crystal, symmetry, functional, remark, result
Mg2VO3, I4/mmm, r2SCAN+U, -, theoretical band-gap energy 1.84 eV
Li5AsO, Pnma, r2SCAN meta-GGA, -, atomic volume 12.2 Å^3/atom
Sb2SiSe5, P-3m1, r2SCAN+rVV10, -, formation enthalpy -0.16 eV/atom
Mn3Ru2O10, P42/mnm, r2SCAN+U, -, ρ 5.86 g/cm³; DOS(E_F) 0.116 per eV per atom
Cu2RuTe3, Cmc21, r2SCAN+rVV10, -, ρ 8.22 g/cm³; energy relative to the most stable decomposition products 128 meV per atom; crystal binding energy relative to isolated atoms 3.86 eV/atom; DOS(E_F) 0.15 per eV per atom
ScOs2BC2, P63/mmc, r2SCAN meta-GGA, -, formation enthalpy -0.12 eV/atom
W7Ge3, P4/nmm, r2SCAN meta-GGA, -, atomic volume 15.4 Å^3/atom
Sr3Al5P, Amm2, r2SCAN meta-GGA, -, ρ 3.07 g/cm³; energy relative to the most stable decomposition products 43 meV per atom; crystal binding energy relative to isolated atoms 3.47 eV/atom; DOS(E_F) 0.25 per eV per atom
wolframite-type InVO4, P2/c, GGA-PBEsol, -, formation enthalpy -2.05 eV/atom
Fe3Cu5, C2/m, r2SCAN meta-GGA, the magnetic order is undecided, largest atomic magnetic moment 2.86 μ_B; saturation magnetic polarisation J_s 0.00 T; magnitude of the spin polarization at the Fermi level 0.00 %; energy of the lowest non-ferromagnetic order relative to the ferromagnetic state 0.0 meV per magnetic atom
Y2Si5, Pmmn, r2SCAN meta-GGA, -, ρ 3.86 g/cm³; energy relative to the most stable decomposition products 139 meV per atom; crystal binding energy relative to isolated atoms 4.92 eV/atom; DOS(E_F) 0.35 per eV per atom
Ni6Fe10O21, P-3, r2SCAN+U, -, magnetic moment per atom 0.00 μ_B/atom
YGe3N5, Pna21, r2SCAN meta-GGA, -, theoretical band-gap energy 1.42 eV
CoAl4, Cmmm, r2SCAN+DMFT at 600 K with a fixed double counting, -, magnetic-ion PDOS normalized to the total DOS at the poorer DMFT gap edge (0 when the gap is absent or determined by a wide band) 0.00 %
Bi4Se5, C2/m, r2SCAN+rVV10, -, formation enthalpy -0.40 eV/atom
MgSe, I4/mcm, a fit to the RPA's screening (on r2SCAN's bands), -, inverse screening length 1.11 Å⁻¹